Computed values

Ta4NbCr [No. 123] | r²SCAN | formation energy: 0.05 eV per atom
Tl2SrCuCl5 [No. 36] | r²SCAN+rVV10 | formation energy: -1.62 eV per atom
K2Bi2Al2O7 [No. 164] | r²SCAN | formation energy: -2.21 eV per atom
YMg7 [No. 187] | r²SCAN | formation energy: 0.00 eV per atom
Cs8Ga11 [No. 167] | r²SCAN | formation energy: -0.22 eV per atom
TlGeIrO6 [P-31c] | r²SCAN | formation energy: -1.11 eV per atom
Ba2PdPt3Sb4 [No. 115] | r²SCAN | formation energy: -0.90 eV per atom
KCoB4O6F3 [No. 14] | r²SCAN+U | formation energy: -2.70 eV per atom
Mg3Zn2Ga9 [No. 71] | r²SCAN | formation energy: -0.04 eV per atom
AgScTe2 [No. 160] | r²SCAN+rVV10 | formation energy: -0.91 eV per atom
La5TeS4 [Immm] | r²SCAN+rVV10 | formation energy: -2.29 eV per atom
Ca4Al3Ge [Pmm2] | r²SCAN | formation energy: -0.40 eV per atom